- ordered Sr0.5Ca0.5Sn0.5Ge0.5Se2 in P2/m, monoclinic: PBEsol (remark: doubtful: it relaxed to a cell whose proportions differ from the given one's by over 8%) calculated energy gap 0.74 eV
- B11 AuTi in P4/nmm, tetragonal, +2% biaxial strain in the (001) plane, other dimensions held: LDA DOS within ~0.2 eV of E_F 0.572 states/eV per atom, mean Fermi velocity ⟨v_F⟩ 3.723 10⁵ m/s, elastic strain energy 14.83 meV atom⁻¹, mean in-plane normal stress in the tension-positive convention 7.045 GPa